DFT results

LAK on r2SCAN geometries run on amorphous InGaZnO4 (cooled at 270 K/ps), O atom (bonded to 1 In and 3 Zn; 3.31 Å from the defect) at an O vacancy holding two H (charge +2; as one H on metal and a hydroxyl; the missing O was bonded to 1 In, 1 Ga and 2 Zn; nearest metals Ga at 1.8 Å, In at 2.1 Å, Zn at 2.4 Å, Zn at 2.5 Å and In at 3.5 Å) (remark: such values missed their lab check; a learned potential made the glass) finished: oxygen-17 quadrupolar coupling C_Q = 2.59 MHz